compound  symmetry  system  method  DOS near E_F (about ±0.4 eV) [states/eV per atom]
Al5IrCo4  C2/m, monoclinic  -  r2SCAN  0.441
ordered Mg1.5Cd0.5IrSi  Cm, monoclinic  -  PBEsol  0.222
Ta17CuN18  R3m  -  r²SCAN+SOC  0.193
ordered Sn0.6Ge0.4S0.4Se1.6  P-3m1, trigonal  Bi_S, substitution level 1/6  rVV10  0.445